Calculated properties

underdense amorphous InGaZnO4 of density 5.24 g/cm³, 24 Ga atoms, defect-free, quenched sample 3 | r²SCAN (remark: not checked against measurements; a learned potential made the glass) | σ of the initial-state Ga 1s CLS over atoms 0.30 eV | minimum initial-state ΔBE(Ga 1s) referenced to the average BE -0.70 eV | initial-state EB,max − ⟨EB⟩ for the Ga 1s level of these atoms 0.74 eV